Computed values

At the optB88-vdW level, monoclinic Ag8Sn3(100) [C2/m, #12] (slab thickness = 13.6 Å) shows a theoretical bandgap energy of 0.0 eV. According to DFT-PBEsol, rhombohedral Co3Ge2(10-11) [R-3m, #166] (slab thickness = 8.3 Å) has a mean distance to the closest neighbouring atom of 2.368 angstrom, a distance between the top and bottom atomic planes of the slab of 7.308 angstrom and a shortest interatomic distance d_min of 2.343 angstrom. According to DFT-HSE06, hexagonal HLuTe [P-6m2, #187] has a formation energy of -1.2 eV/atom. At the DFT-HSE06 level, monoclinic ClHfSe2Tl(001) [P21/m, #11] (slab thickness = 8.5 Å) shows a specific surface energy of 0.1 J/m². According to r2SCAN+SOC, rhombohedral CuLaRhZn(11-20) [R3m, #160] (slab thickness = 6.4 Å) has a workfunction of 3.5 eV. At the N12 level, trigonal PbSr5Te6 [P-31m, #162] shows a formation energy of -1.3 eV/atom. According to vdW-DF2, La on the Sc site (La_Sc) in trigonal CSc2 [P-3m1, #164] (1 out of 18) has a mean density of states in a window of roughly ±0.4 eV centred on EF of 0.909 states/eV per atom. According to DFT-HSE06, a slab cut parallel to the (110) plane of NbPd3Zr4 (~7 Å thick, outermost Pd replaced by Pt) has a workfunction of 4.0 eV.